| Formula | Space group | Method | Result |
|---|---|---|---|
| Sc$_{2}$La$_{4}$O$_{9}$ | #164 | PBEsol | lowest optical phonon at the zone centre (negative if imaginary) 49.41 cm⁻¹; mean electronic relative permittivity 5.060; long-wavelength refractive index (mean over directions) 2.249; birefringence (extraordinary less ordinary index) -0.039 |
| LiZrNO | Pmmn | PBEsol | lowest optical phonon at the zone centre (negative if imaginary) 124.8 cm⁻¹; mean electronic relative permittivity 6.656; long-wavelength refractive index (mean over directions) 2.580 |